Calculated properties

gaseous GaMe(OMe) (name: methoxo(methyl)gallium) was studied in G0W0@ωB97X-D3(BJ)//ωB97X-D3(BJ) (remark: not checked against measurements), where its binding energy of occupied level 7 (counted from the highest, with levels of like energy grouped) equals 14.8 eV, its binding energy of occupied level 8 (counted from the highest, with levels of like energy grouped) equals 15.1 eV, its binding energy of occupied level 9 (counted from the highest, with levels of like energy grouped) equals 15.8 eV, its binding energy of occupied level 10 (counted from the highest, with levels of like energy grouped) equals 21.6 eV, its binding energy of occupied level 11 (counted from the highest, with levels of like energy grouped) equals 22.3 eV and its binding energy of occupied level 12 (counted from the highest, with levels of like energy grouped) equals 26.0 eV.